Calculations on BaSrSnO4 [P4/nmm] with AFQMC on the volume (against r²SCAN) yield a correction by AFQMC to the volume of -1.0 %.
Calculations on SnF4 [I4/mmm] with AFQMC on the volume (against r²SCAN+rVV10) yield a correction by AFQMC to the volume of 0.6 %.
Calculations on Ca2AlSbO6 [P2_1/c] with AFQMC on the volume (against r²SCAN) yield a correction by AFQMC to the volume of 0.1 %.
With AFQMC on the volume (against r²SCAN+rVV10), we obtain for Ba2PI [R-3m] a correction by AFQMC to the volume of -0.7 %.
With AFQMC on the volume (against r²SCAN+rVV10), we obtain for NaNO2 [Imm2] a correction by AFQMC to the volume of 2.5 %.
Calculations on AlB4O6N [F-43m] with AFQMC on the volume (against r²SCAN) yield a correction by AFQMC to the volume of -0.1 %.
Calculations on LiScSi2O6 [C2/c] with AFQMC on the volume (against r²SCAN) yield a correction by AFQMC to the volume of -0.7 %.
Calculations on CsNa2Sb [Fm-3m] with AFQMC on the volume (against r²SCAN+rVV10) yield a correction by AFQMC to the volume of 0.1 %.